Calculated properties

Formula & Space group & System & Theory & Remark & Result & measured \\
\hline
1T-HfSe$_2$ & P$\bar{3}$m1, #164 & sheet, 2-layer-thick film & CHGNet 0.3.0+D3(BJ) (machine-learned potential) & - & cleaving energy 0.46 J m-2 & - \\
orthorhombic Al$_2$Cu & Immm, #71 & - & DFT (PBEsol) & - & unit-cell parameter a 2.765 Å; b lattice parameter 3.742 Å; unit-cell edge length c 8.279 Å; density 4.556 g/cm^3; mean NN distance 2.673 Å; shortest interatomic distance d$_{min}$ 2.668 Å & Al2Cu (I4/mcm): density = 4.35 g/cm³ \\
orthorhombic TiNbO$_4$ (0 1 0) surface & Cmmm, #65 & d$_{slab}$ = 10.2 Å & DFT (PBE) & - & mean NN distance 1.948 Å; distance between the top and bottom atomic planes of the slab 9.415 Å; shortest interatomic distance d$_{min}$ 1.834 Å & - \\
rhombohedral Sn$_2$GeSi & R3m, #160 & - & PET-OMat-S+D3(BJ) (machine-learned potential) & - & cell volume per atom 28.0 A^3/atom & - \\
Cu$_2$S & - & (001) film, t ≈ 8 Å, outermost Cu atoms replaced with Li & r2SCAN meta-GGA & - & ionization potential (IP) 3.11 eV & - \\
hexagonal PbTe (0 1 0) surface & P6$_3$/mmc, #194 & d$_{slab}$ = 7.7 Å & HSE06 hybrid DFT & - & CBM depth below vacuum 4.03 eV & PbTe (cubic, Fm-3m): electron affinity = 4.6 eV (298 K) \\
Ti3V2Si3 & P63/mcm & neutral V vacancy, 32-atom cell, from the pure elements & MACE-MPA-0 (machine-learned potential) & - & formation energy 2.65 eV & - \\
Ni & Fm-3m & (110) surface, 3.7 Å film & DFT (PBEsol) & - & work function Φ 4.58 eV & work function = 5.04 eV (fcc, single crystal, (110) face, photoemission) \\
TaNiSi2 & Pmn21 & (100) surface, 4.1 Å film & r2SCAN meta-GGA & - & work function Φ 4.41 eV & - \\
orthorhombic PdNiGeSi & Pmc2$_1$, #26 & substitutional Cu impurity at the Ni site, 1 of 8 replaced & r2SCAN meta-GGA & doubtful: it includes the strain energy of another functional's geometry & energy of substitution 1.09 eV & - \\
monoclinic Ti$_2$ZrNbSi$_8$ & Cm, #8 & substitutional Ge impurity at the Si site (site 3 of 6), 1 of 32 replaced & r2SCAN meta-GGA & - & density of states N(E) averaged over approximately E$_F$ ± 0.4 eV 0.321 states/eV per atom & - \\
trigonal Sn$_3$SeTe$_2$ & P$\bar{3}$m1, #164 & neutral interstitial Te, 24-atom cell, μ$_i$ = μ$_i$(pure element) & DFT (PBEsol) & - & formation energy 2.73 eV & - \\
monoclinic Ga$_5$As$_4$Sb (0 1 0) surface & Cm, #8 & d$_{slab}$ = 4.1 Å & HSE06@PBE & - & calculated band gap E$_g$ 2.03 eV & - \\
InGaBAs3 & P3m1 & neutral Ga-on-In antisite, 24-atom cell & DFT (PBE) & - & average outward displacement of the defect's nearest neighbors -0.118 Å; maximum atomic displacement in the host lattice 0.198 Å & - \\
NaCl-type ScC (0 0 1) surface & - & d$_{slab}$ = 4.6 Å & DFT (PBEsol) & - & density of states N(E) averaged over approximately E$_F$ ± 0.2 eV 1.223 states/eV per atom & - \\
MgZnO2 & R3m & neutral O vacancy (next to 1 Mg and 3 Zn), 28-atom cell, from the pure elements & DFT (PBE) & doubtful: it includes the strain energy of another functional's geometry & formation energy 4.19 eV & - \\